Computed values

ABC-type thermal Ir ALD on Ir(111) (A: Ir(MeCp)(cod), B: O3, C: H2), doses: 10 Pa for 2 s then 100 Pa for 10 s then 100 Pa for 10 s, with 5 s purges, cod: 1,5-cyclooctadiene by a mean-field microkinetic model on rev-vdW-DF2 (worse than guessing on published processes) (remark: this model missed its lab check; the model has no sink for the precursor's carbon, so any that stays limits growth; no growth of Ir; that may be false, as this functional puts deposition too far uphill) -> net growth per cycle (GPC) of Ir at 100 °C 0.00 atoms/nm², net growth per cycle (GPC) of Ir at 200 °C 0.00 atoms/nm²
thermally activated atomic layer deposition of IrSi on the Si termination of IrSi(011) (unit cell with b < a < c) by alternating exposure to [Ir(Me-amd)(CO)2] and then SiH2I2, doses: 10 Pa for 2 s then 100 Pa for 10 s, with 5 s purges, Me-amd: N,N'-dimethylacetamidinate by a mean-field microkinetic model on RPBE//rev-vdW-DF2 (worse than guessing on published processes) (remark: this model missed its lab check; growth from the precursor alone may be false; the precursor already loosens a ligand as it lands; the model has no sink for the precursor's carbon, so any that stays limits growth; some by-products' volatility is assumed; no growth of IrSi, with solid C favoured; that may be false, as this functional puts deposition too far uphill; not yet steady) -> net growth per cycle (GPC) of Ir at 100 °C 0.00 atoms/nm², net growth per cycle (GPC) of Si at 100 °C 0.0066 atoms/nm²